## CrSi2 (#180), C40 structure
r²SCAN results
q_Bader(Cr), 10-fold Si-coordinated site: 0.37 e
QB of Si (5 Si + 5 Cr neighbours): -0.19 e

## CH3CCH(ads) → CH3CC(ads) + H(ads) on HfN(100) with mixed Hf/N termination
optB88-vdW//rev-vdW-DF2 results
remark: the same calculation in rev-vdW-DF2 missed its lab check
activation barrier relative to the adsorbed reactant: 0.95 eV
ETS relative to the gas-phase reactant: -0.89 eV

## adsorbate-free wurtzite-type ZnO(10-10), surface O atom (bonded to H and 3 Zn; level with the adsorbate-free surface's top heavy atom) beside reacted H2S (split into SH (on Zn) and H (on O)), coverage 0.75 per nm²
r²SCAN ΔSCF on r²SCAN+rVV10 geometries results
remark: its lab check passed, but had no case like this; other products may be lower
O 1s BE (vs. E_vac of the adsorbate-free surface, one-point calibration to experiment): 537.61 eV
ΔEB(O 1s) relative to the substrate line: 2.14 eV
O 1s initial-state shift vs. the substrate line: 1.08 eV
final-state contribution to the O 1s core-level shift relative to the substrate peak: 1.06 eV

## amorphous Si2N2O, reaction Si-O + H2S → Si-SH + H-O of one molecule with one Si-O bond, at one 1.64 Å bond picked as typical, with the attacked Si bonded to 1 O and 3 N, and the leaving O to 2 Si at an angle of 133° to the bond
transition-state theory on r²SCAN+rVV10 results
remark: not checked against measurements; a learned potential made the glass; other bonds change too; may be several orders of magnitude too high; includes the molecule's move from another atom, where it may react more easily; the attacked bond doesn't fully break; no tunnelling or back reaction
log₁₀ k (k in s⁻¹, from the reactant complex, 25 °C): -22.6

## NH2 on Ir(211) in the presence of preadsorbed Cp (1.6 × 10¹⁴ cm⁻²), 1.82 nm² cell
r²SCAN+rVV10//rev-vdW-DF2 results
remark: the same calculation in rev-vdW-DF2 missed its lab check on clean surfaces
formation energy relative to NH3(g) and H2(g): -1.23 eV

## non-crystalline SiO2 with free OH at an areal density of 1.4 nm⁻², etch step (*O)3SiF + HF(g) + H2O(g) → (*O)2SiF2 + *OH + H2O(g) (HF breaking the Si-O back bond, with H2O as the proton's relay), at the Si that starts bonded to F at 1.58, O at 1.63, O at 1.63 and O at 1.65 Å, whose 1.65 Å bond breaks, 1.45 nm² cell
HSE06-D3(BJ)//r²SCAN+rVV10 with a ωB97M-V cluster correction results
remark: r2SCAN+rVV10 missed its lab check on barriers; a barrierless path may exist; a lower path may exist; one patch of a glass that a learned potential made; one site of one small amorphous model; other bonds change too; the saddle covers only part of the step; the surface is metastable, as it has a lower form
activation energy Ea with respect to the adsorbed reactant state: 1.03 eV
transition-state energy minus the sum of the isolated reactant energies: 0.04 eV
reverse barrier height measured from the adsorbed product state: 2.56 eV

## RuSi (#221), gold diffusing by the vacancy mechanism, on Ru's site, paired with a vacancy of Ru
optB86b-vdW on r²SCAN geometries results
remark: the same calculation in r2SCAN missed its lab check; may not be converged with the cell's size; an upper bound
activation energy for diffusion with a frozen-in vacancy concentration: 3.21 eV

## polar orthorhombic (Pca21) ZrO2 with Sr on 3.12% of the cation sites, compensating vacancies on 1.56% of the O sites and uncompensated vacancies on 3.12% of the O sites, stress-free, one quasi-random Zr31SrO61 cell, single domain, axis 1 the long one and 3 along the polarization as counted from fluorite
PBEsol results
remark: not checked against measurements
C44: 75 GPa
C55: 73 GPa
C66: 102 GPa